Simulation summary

According to r2SCAN+rVV10, a single sodium adatom supported on monolayer SnS2 in the 1T phase (remark: may depend on the cell and k-mesh) has an adatom–S bond length (shortest) at the lowest-barrier diffusion transition state of 2.70 angstrom, a height h at the TS of the most favorable hop, above the top atom of the clean surface of 1.95 angstrom, a net atomic charge from Bader analysis at the saddle of the easiest hop of 0.91 e and an absolute Hirshfeld spin moment of the adatom at the saddle point of the easiest hop of 0.00 μ_B.